| formula | symmetry | functional | E_f [eV per atom] |
|---|---|---|---|
| orthorhombic bismuth metasilicate | Cmc2_1 | r²SCAN+rVV10 | -2.04 |
| Na2Sr(SO4)2 | R-3m | DFT-r2SCAN | -2.16 |